| compound | space group | case | method | remark | ionization energy [eV] |
|---|---|---|---|---|---|
| tetragonal Ba2YO3F(100) surface | P4/nmm, tetragonal | 8.7 Å thick film | BLYP | - | 3.11 |
| tetragonal BaMgAsF(100) surface | P4/nmm, tetragonal | 13.1 Å thick film | r2SCAN+SOC | - | 3.88 |
| ScAgP2Se6 | - | tellurium replacing selenium in a sheet, on 1 of 18 sublattice sites | HISS | - | 6.50 |
| tetragonal TlCuS | P4/nmm, tetragonal | atomically thin sheet, 1-layer | r2SCAN+rVV10 | - | 3.38 |
| monoclinic LuHOSe(010) surface | P21/m, monoclinic | 7.8 Å thick film | WC | - | 5.01 |
| MgCdS2 | P-4m2 | (100) surface, 10.2 Å film | DFT-PBEsol | - | 6.09 |
| monoclinic Cd2SnBr6 | C2/m, monoclinic | atomically thin sheet, 1-layer | r2SCAN+D3(BJ) | - | 6.56 |
| monoclinic TlSbF6(100) surface | C2/m, monoclinic | 7.6 Å thick film | TASK | - | 9.40 |
| monoclinic Bi2Ge2O7(110) surface | C2/m, monoclinic | 5.7 Å thick film | DFT-HSE06 | - | 7.29 |
| ScInS3 | - | La substituting for Sc in a sheet, 1 in 4 | DFT-HSE06 | doubtful | 7.06 |
| orthorhombic Ag3BrI2(010) surface | Imm2, orthorhombic | 13.5 Å thick film | HSEsol | - | 6.70 |
| rhombohedral In2Te3(10-11) surface | R-3c, rhombohedral | 6.1 Å thick film | HSEsol | doubtful: this k-mesh is coarse for a metal | 5.75 |
| WMo2Se4Te2 | - | sheet | revTPSS | doubtful | 5.48 |
| monoclinic PbCO2Cl(110) surface | C2/m, monoclinic | 16.6 Å thick film | DFT (LDA) | - | 6.79 |
| Hg3Zn2Te5 | C2 | (100) surface, 5.0 Å film | DFT-HSE06 | - | 5.54 |
| orthorhombic HgNO3I | Pnma, orthorhombic | atomically thin sheet, 1-layer | PBEsol+D3(BJ) | - | 6.46 |